First-principles data

lone antimony atom on a free-standing one-layer 1H-WSe2 membrane with one missing Se atom in the top face | HSE06+rVV10 on r2SCAN+rVV10 geometries (remark: the same calculation in r2SCAN+rVV10 missed its lab check) | E_ads at the most favorable site, referenced to the isolated atom, positive for binding: 3.75 eV | ΔETS for atom permeation, referenced to the gas-phase atom: 2.71 eV | most favourable site energy, adatom on the perfect sheet taken as zero: -3.44 eV | energy difference between the penetration transition state and an adatom on the pristine sheet, positive if the transition state is higher: 3.02 eV
elementary step SiH3OH* + * → SiH2OH* + H* on Ru(10-15) | harmonic transition-state theory on RPBE//rev-vdW-DF2 (remark: a bond is so stretched that an adsorbate may be little more than its pieces; it probably has a faster way to split; no saddle, as the path falls straight to the products; a reactant or product has no intact minimum) | log10 of the reverse rate constant in s⁻¹ at 300 °C, per site at unit coverages: 10.7
SiH3(NEt2) adsorbed on bare NiAl(110), intact molecule, surface coverage 1.08 nm^-2 | r2SCAN+rVV10 | Bader net charge on the adsorbed molecule or its fragments: -0.40 e | change in work function on adsorption (ΔΦ): -1.27 eV
the gas-phase reaction TeCl(NCO) → TeCl + NCO | CCSD(T)//PBE0-D3(BJ) (remark: not checked against measurements; spin-orbit coupling is treated only roughly) | DH_298 (bond dissociation enthalpy): 240.0 kJ mol⁻¹
Ta in place of Li at the 180° domain wall on (11-20) in R3c LiNbO3, the Y wall, charge +4, defect at (0.25, 0.25, 0.25) of the non-polar parent's rhombohedral cell, one defect per 82 Å² of wall | LDA on r2SCAN+rVV10 geometries (remark: not checked against measurements; a well on the path isn't counted; uncorrected for its images' field, which can attract the wall) | domain-wall step barrier through the defect, easier direction: 1.201 eV | migration barrier for the domain-wall step through the defect, harder direction: 1.211 eV | ΔE_barrier for the DW to pass the defect, overall, easier direction: 1.248 eV | Ea for domain-wall motion past the defect (overall, hard direction): 1.311 eV
gaseous Al3(OMe)3Cl6 in the saturated vapor over solid Al3(OMe)3Cl6, crystal of discrete molecules packed in P21/c, 4 f.u. in the primitive cell | PBE0-D4//rev-vdW-DF2 (remark: the same calculation in rev-vdW-DF2 missed its lab check on differences between like compounds; melting and decomposition are ignored; this method overstates metal-organics' vapor pressures, on average over tenfold) | yi at T_sat(1 Torr): 1
ScSi (space group Cmcm), off-center N on the Si site | PBEsol + defect scattering theory (remark: not checked against measurements) | orientationally averaged specific residual resistivity (dilute limit): 55.4 μΩ cm per at.%
Al5Mo (space group R-3c), 0.2 at.% excess Mo | PBEsol + transition-state theory with r2SCAN vibrations (remark: the same calculation in r2SCAN missed its lab check on diffusion in compounds; a lower path may exist) | Ea of Al net-transport diffusivity (not tracer) at 300 °C, ∥ c: 1.17 eV | log₁₀ of the c-axis Al diffusivity for net mass transport (not the tracer diffusivity) in cm²/s at 100 °C: -18.3 | log₁₀ of the c-axis Al diffusivity for net mass transport (not the tracer diffusivity) in cm²/s at 300 °C: -12.8 | log₁₀ of the c-axis Al diffusivity for net mass transport (not the tracer diffusivity) in cm²/s at 400 °C: -11.2
GaMe3 adsorbed on α-quartz SiO2(0001) with 9.7 geminal silanols per nm², intact molecule, surface coverage 0.70 nm^-2 | HSE06-D3//r2SCAN+rVV10 (remark: the same calculation in r2SCAN+rVV10 missed its lab check) | adsorbate binding energy Eb (more negative = stronger binding): -0.67 eV
O vacancy with one extra N atom near the interface between (001)-oriented bixbyite In2O3 and an amorphous Al2O3 overlayer, 4.7 Å inside the bixbyite In2O3 layer, measured from interface 1 | DFT-HSE06 (remark: one site in one model) | net magnetic moment (spin only) in charge state -1: 0.00 μB | nearest-neighbour distance of the N atom (N–In), q = -1: 2.096 Å | IAO charge of the N atom, charge state -1: -0.96 e
bare W(110) surface, reaction TiCl4 → TiCl3* + Cl* (dissociative adsorption), A = 1.13 nm² per surface cell | RPBE//r2SCAN+rVV10 (remark: not checked against measurements; other bonds change too) | energy of the product relative to the separated reactants: -1.69 eV
amorphous Si3N4 with 4.3 NH2 and 4.3 NH per nm², etch step (*N)3Si(NH2) + HF(g) + HF(g) → (*N)2SiF(NH2) + *NH + HF(g) (HF breaking the Si-N back bond, with a second HF as the proton's relay), at the Si that starts bonded to N at 1.72, N at 1.75, N at 1.77 and N at 1.77 Å, whose 1.77 Å bond breaks, 1.16 nm² cell | r2SCAN+rVV10 (remark: one patch of a glass that a learned potential made; one site of one small amorphous model; the surface is metastable, as it has a lower form) | theoretical E_gap (thin slab, incl. surface states, before reaction): 3.74 eV
MoP (space group P-6m2), WC-type structure, in tension along [10-10], other stresses relaxed | DFT-r2SCAN | tensile stress (true) at 1% extension: 2.96 GPa | tensile stress (true) at 2.5% extension: 7.12 GPa | tensile stress (true) at 5% extension: 13.4 GPa | tensile stress (true) at 7.5% extension: 19.0 GPa | tensile stress (true) at 10% extension: 23.8 GPa | tensile stress (true) at 12.5% extension: 27.8 GPa
a-InGaZnO (In:Ga:Zn = 2:3:1), O atom (bonded to 4 In; 3.19 Å from the defect) at interstitial H (charge -1; as a hydroxyl; nearest metals Ga at 2.3 Å, Ga at 2.4 Å, Ga at 2.5 Å, In at 2.5 Å and In at 2.8 Å) | LAK on r2SCAN geometries (remark: such values missed their lab check; a learned potential made the glass; it may ionize in a larger cell; metals trap two of the electrons, and in HSE06 such forms are almost never as stable as charge +1; the sign means little, as η is near 1) | nuclear quadrupole coupling constant C_Q of ¹⁷O: 1.88 MHz
ZrN (space group Fm-3m), Mn interstitial defect | optB86b-vdW on r2SCAN geometries (remark: not checked against measurements) | impurity formation energy of Mn with μ_Mn = E_bulk(Mn): 6.59 eV
amorphous In-Ga-Zn oxide (In:Ga:Zn = 1:1:2), In atom (neighbours O at 2.13, 2.14, 2.16, 2.19, 2.25 and 2.39 Å; nearest metal In at 2.98 Å; 5.56 Å from the defect) at an O vacancy holding one H (charge 0; as H on metal; the missing O was bonded to 1 In and 2 Zn; nearest metals Zn at 1.8 Å, Zn at 2.2 Å, Zn at 2.8 Å, In at 3.0 Å and Zn at 3.3 Å) | LAK on r2SCAN geometries (remark: a learned potential made the glass; it may ionize in a larger cell; this form is never the stable one in HSE06) | Ns↑ − Ns↓ in the atom's PAW sphere: 0.006 electrons | p-orbital spin population in the atom's PAW sphere: 0.002 electrons | d spin density integrated over the atom's PAW sphere: 0.001 electrons